compound; system; theory; remark; result
oxidative addition reaction RuH2(PF3)3 + H2 → RuH4(PF3)3 in the gas phase; -; transition-state theory with Eckart tunneling on ωB97M-V//ωB97X-D3(BJ); "this method missed its lab check on rates; in ωB97M-V at 300 °C it's limited by collisions, so only an upper bound; overstated, as the saddle lies below the reactants; may be far slower at low pressure"; "log10 k at 100 °C (high-pressure limit, k in cm³ molecule⁻¹ s⁻¹) -8.8; log10 k at 200 °C (high-pressure limit, k in cm³ molecule⁻¹ s⁻¹) -8.8; log10 k at 300 °C (high-pressure limit, k in cm³ molecule⁻¹ s⁻¹) -8.7; log10 k at 400 °C (high-pressure limit, k in cm³ molecule⁻¹ s⁻¹) -8.7"
bare Ru(0001); "surface Ru atom (bonded to 9 Ru, and to C of the adsorbate; level with the adsorbate-free surface's top heavy atom) beside intact adsorbed CF3COOH, coverage 0.99 per nm²"; r²SCAN ΔSCF on r²SCAN+rVV10 geometries; its lab check passed, but had no case like this; "Ru 3d5/2 core-electron binding energy (CEBE) from EF on a scale anchored to one measured line 279.65 eV; XPS chemical shift of Ru 3d5/2 from the substrate component -0.35 eV; initial-state Ru 3d5/2 chemical shift referenced to the substrate signal -0.36 eV; final-state contribution to the Ru 3d5/2 core-level shift relative to the substrate peak 0.01 eV"
gaseous GeCl4(NHMe2); name: tetrachloro(dimethylamine)germanium; ωB97X-D3(BJ); -; ∠(Cl–Ge–N)_max 179 degrees
S_W substitutional defect at the coincidence-site interface of tetragonal-phase WSi2(110) and N-terminated TiN(111); area per solute 0.71 nm², supercell with 4:9 surface cells, rotation angle 0.2°, in-plane strains in TiN of 1.2% and 0.4%; DFT (r2SCAN); "not checked against measurements; an idealized interface, with no sites tried inside the TiN; the solute relaxes over 1 Å off that site"; E_seg,min (from a substitutional site in bulk WSi2, negative if bound) -4.59 eV
bare Co(0001); intact adsorbed MeSH, coverage 1.19 per nm²; r²SCAN on r²SCAN+rVV10 geometries; at best metastable, as a reacted form is lower; work function after adsorption 3.74 eV
SiCl4 on F- and NH-terminated β-Si3N4(0001) (6.0 and 6.0 per nm², respectively); molecularly adsorbed at 0.67 per nm²; RPA@PBEsol//r²SCAN+rVV10; not checked against measurements; energy of adsorption, negative when adsorption is favorable -0.28 eV
rutile-type TiO2 with 1 Hf substituted for Ti per 8 formula units; Cm phase, epitaxially strained in the (110) plane to match IrO2, ideal rutile parent axes ordered a ≤ b; DFT (LDA); "the same calculation in PBEsol on the r2SCAN+rVV10 structure missed its lab check; functionals give different space groups; for one orientation of the dopants"; "ε∞ along a 7.26; ion-clamped dielectric constant along b 7.26; high-frequency dielectric constant along c 7.68"
dissociative attachment process e + SiHCl2 → Cl⁻ + SiHCl in the gas phase; -; r²SCAN-D4//ωB97X-D3(BJ); not checked against measurements; 0 K thermochemical limit for the reaction 0.11 eV
gas-phase dissociative ionization e⁻ + IrCp(PH3) → IrCp + PH3⁺ + 2 e⁻; -; r²SCAN-D4//ωB97X-D3(BJ); not checked against measurements; 0 K thermochemical limit for the reaction 12.19 eV
wet-etch step in which aqueous HF2⁻ breaks the Si-N bond of the SiCN cluster model Si(OH)3-NHSi(CH3)3; associative attack at 1 molar etchant, with 3 more water molecules included explicitly; LC-ωPBE-D3(BJ)/SMD//B3LYP-D4; "this method missed its lab check; ωB97M-V's Si-N barriers are far below those from measured etch rates"; "Gibbs free energy barrier at 25 °C (largest rise from the reactants or any preceding minimum) 48.2 kJ/mol; log10 of the per-bond transition state theory rate in s⁻¹ at 25 °C in 1 M etchant 4.3"
gaseous Ni(PF3); name: (trifluorophosphine)nickel; PBE0-D3(BJ)//ωB97X-D3(BJ); "not checked against measurements; the double hybrid and the other functionals disagree"; "vertical ionisation energy (VIE) 7.68 eV; adiabatic ionisation potential (AIP) 7.06 eV"
Ti_Hf in the TiN(001)/m-HfO2(010)/TiN(001) stack with 7.5 excess O per nm²; z = 2.9 Å from the electrode's outer plane, interface 1, 7 O coordination, 9.4×10¹³ cm⁻²; LAK; one site in one model; "Bader electron transfer from the defect to the electrode 0.00; Bader charge on Ti 2.37 e"